DFT results

InGa3PSbAs2 (space group Pmm2) by r2SCAN+D3(BJ) -> energy of mixing from InGa3PAs3 and InGa3PSb3 in the Pmm2 structure 3.292 meV/atom
InGa3PSb2As (space group Pmm2) by r2SCAN+D3(BJ) -> energy of mixing from InGa3PAs3 and InGa3PSb3 in the Pmm2 structure 35.38 meV/atom